WV₃C₄ (tungsten vanadium carbide) (P-6m2, #187), on the lattice of WMo3C4
functional: DFT-r2SCAN
mean NN distance: 2.179 angstrom
average nearest-neighbor distance at the 6-coordinate V site: 2.193 angstrom

delafossite InCuO₂ (R-3m, #166), +2.4% shear strain between [0001] and [1-100]
functional: DFT-HSE06
mean NN distance: 1.924 angstrom
minimum first-shell distance around Cu: 1.839 angstrom
longest Cu bond length in the first coordination shell: 1.839 angstrom

Sc4PdNi2Cu (R-3m), +1% biaxial strain in the (10-10) plane, other dimensions held
functional: DFT-r2SCAN
mean NN distance: 2.774 angstrom
minimum first-shell distance around Cu: 2.773 angstrom
longest Cu bond length in the first coordination shell: 2.790 angstrom

CuZnScSe3 (Cm), on the lattice of CuZnGaSe3
functional: DFT-r2SCAN
mean NN distance: 2.390 angstrom
average nearest-neighbor distance at the 4-coordinate Sc site: 2.531 angstrom

intermetallic Pt₂AgAu (P2/m, #10), +2% biaxial strain in the (001) plane, other dimensions held
functional: DFT-r2SCAN
mean NN distance: 2.859 angstrom
minimum first-shell distance around Ag: 2.859 angstrom
longest Ag bond length in the first coordination shell: 2.896 angstrom

RuPt5 (Cmmm), on the lattice of RuIr5
functional: DFT-r2SCAN
mean NN distance: 2.688 angstrom
average nearest-neighbor distance at the 12-coordinate Pt site: 2.714 angstrom

Nb₂BSb (P6₃/mmc, #194), on the lattice of Nb2BAs
functional: DFT-r2SCAN
mean NN distance: 2.367 angstrom
average nearest-neighbor distance at the 6-coordinate Sb site: 2.718 angstrom

CrB-type YGe, +1.2% shear strain between [010] and [100]
functional: DFT-r2SCAN
mean NN distance: 2.828 angstrom
minimum first-shell distance around Ge: 2.687 angstrom
longest Ge bond length in the first coordination shell: 3.229 angstrom